DFT results

## RuRh3Co2 [P3m1], (11-20) surface, 7.9 Å film
GGA-PBEsol results
density of electronic states g(E) within roughly 0.2 eV on either side of the Fermi level: 1.480 states/eV per atom
near-EF spin polarization: -13.81 %
maximum local spin moment: 1.947 μB

## (112̄0) rhombohedral Y₄RuCu₂Zn surface [R3̄m, No. 166], slab thickness = 12.2 Å
r2SCAN meta-GGA results
density of electronic states g(E) within roughly 0.2 eV on either side of the Fermi level: 0.676 states/eV per atom

## (010) monoclinic Ba₃LaO₄ surface [C2/m, No. 12], slab thickness = 9.4 Å
DFT-LDA results
density of electronic states g(E) within roughly 0.2 eV on either side of the Fermi level: 0.372 states/eV per atom

## (010) monoclinic CoCu₇ surface [P2₁/m, No. 11], slab thickness = 6.2 Å
r2SCAN meta-GGA results
density of electronic states g(E) within roughly 0.2 eV on either side of the Fermi level: 0.387 states/eV per atom
near-EF spin polarization: -13.64 %

## (100) orthorhombic Au₅Ag₄In₂ surface [Pbam, No. 55], slab thickness = 10.5 Å
GGA-PBEsol results
density of electronic states g(E) within roughly 0.2 eV on either side of the Fermi level: 0.338 states/eV per atom

## tetragonal Pd₅BiSe₂ [I4/mmm, No. 139]
r²SCAN+D3(BJ) results
density of electronic states g(E) within roughly 0.2 eV on either side of the Fermi level: 0.474 states/eV per atom

## (101̄0) rhombohedral CaAg₂Ga surface [R3̄m, No. 166], slab thickness = 3.9 Å
HISS results
density of electronic states g(E) within roughly 0.2 eV on either side of the Fermi level: 0.356 states/eV per atom

## (100) monoclinic TiAl₆ surface [C2/m, No. 12], slab thickness = 14.2 Å
HSEsol results
density of electronic states g(E) within roughly 0.2 eV on either side of the Fermi level: 0.401 states/eV per atom

## Sr4GaBi [C2/c], (010) surface, 14.7 Å film
r2SCAN meta-GGA results
density of electronic states g(E) within roughly 0.2 eV on either side of the Fermi level: 0.553 states/eV per atom

## (110) cubic AuZnGe surface [F4̄3m, No. 216], slab thickness = 6.4 Å
r²SCAN+SOC results
density of electronic states g(E) within roughly 0.2 eV on either side of the Fermi level: 0.304 states/eV per atom

## (110) orthorhombic NbMoPt₄ surface [Pmmm, No. 47], slab thickness = 4.5 Å
r2SCAN meta-GGA results
density of electronic states g(E) within roughly 0.2 eV on either side of the Fermi level: 0.670 states/eV per atom

## (112̄0) rhombohedral Ba₂AgCu surface [R3m, No. 160], slab thickness = 4.6 Å
r2SCAN meta-GGA results
density of electronic states g(E) within roughly 0.2 eV on either side of the Fermi level: 0.559 states/eV per atom

## hexagonal Ni₅Cu [P6̄m2, No. 187]
HSE06 hybrid DFT results
density of electronic states g(E) within roughly 0.2 eV on either side of the Fermi level: 0.303 states/eV per atom
near-EF spin polarization: -26.70 %
maximum local spin moment: 1.067 μB

## (001) tetragonal VPd surface [P4/nmm, No. 129], slab thickness = 17.8 Å
r²SCAN+D3(BJ)+SOC results
density of electronic states g(E) within roughly 0.2 eV on either side of the Fermi level: 1.212 states/eV per atom

## ThPtAl [P-62m], (10-10) surface, 18.7 Å film
TASK results
density of electronic states g(E) within roughly 0.2 eV on either side of the Fermi level: 0.456 states/eV per atom

## monoclinic VSn₃S₃Se₅ [Pm, No. 6], atomically thin sheet, 1-layer
optPBE-vdW results
density of electronic states g(E) within roughly 0.2 eV on either side of the Fermi level: 0.278 states/eV per atom
near-EF spin polarization: 55.54 %
maximum local spin moment: 0.824 μB